Calculations on Ir₂PdSi₂ (#127) with r2SCAN+SOC yield a DOS near EF (about ±0.4 eV) of 0.328 states/eV per atom.
With WC, we obtain for a neutral titanium vacancy (site 1 of 4) in Ti₅Nb₃C₄ (#8) (24-atom supercell) a DOS near EF (about ±0.4 eV) of 0.635 states/eV per atom.
Calculations on gold substituting for nickel in HfPt₂Ni (#123) (25% Au doping) with hybrid DFT (HSE06) yield a DOS near EF (about ±0.4 eV) of 0.358 states/eV per atom.
Calculations on Mo substituting for Fe (15-fold site) in Fe5Si3 (P63/mcm) (1 in 20) with DFT (r2SCAN) (remark: doubtful: the cells may differ in a second way, such as a distortion that only some of them made, so their differences needn't come from the stated change) yield a DOS near EF (about ±0.4 eV) of 0.549 states/eV per atom, a DOS spin polarization near EF of -46.78 %, a net spin magnetization integrated over the cell of 38.04 μ_B and a maximum local spin moment of 2.900 μ_B.